Simulation summary

thermal ALD of Ni on Ni(111) from NiCl2, then (CH3)2NNH2 (doses: 10 Pa for 2 s then 100 Pa for 10 s, with 5 s purges) was studied in a mean-field microkinetic model on r2SCAN+rVV10//rev-vdW-DF2 (worse than guessing on published processes) (remark: this model missed its lab check; growth may be false or begin too cold, as the functionals may put it too far downhill; no growth of Ni, with solid NiCl2 favoured), where its net areal density of Ni atoms added per cycle at 100 °C equals 0.00 atoms/nm², its net areal density of Ni atoms added per cycle at 200 °C equals 0.00 atoms/nm² and its net areal density of Ni atoms added per cycle at 300 °C equals 0.00 atoms/nm².